Calculated properties

Q: What does r2SCAN+rVV10 give for AlSiTe<sub>3</sub> (P-31m, no. 162)?
A: The frequency of the highest phonon mode is 510 cm-1, the mean vibrational frequency is 173 cm-1, the Debye temperature from the mean phonon frequency is 332 K, the largest frequency gap in the phonon band structure is 122 cm-1, the zero-point vibrational energy (ZPVE) is 32.2 meV atom⁻¹ and the c<sub>v</sub> at 298 K is 0.263 kJ/(kg K).

Q: What does r2SCAN give for KNaSmTaO<sub>5</sub> (P4/nmm, no. 129)?
A: The frequency of the highest phonon mode is 846 cm-1, the highest LO phonon frequency at Γ is 846 cm-1, the mean vibrational frequency is 309 cm-1, the Debye temperature from the mean phonon frequency is 593 K, the largest frequency gap in the phonon band structure is 45 cm-1 and the zero-point vibrational energy (ZPVE) is 57.5 meV atom⁻¹.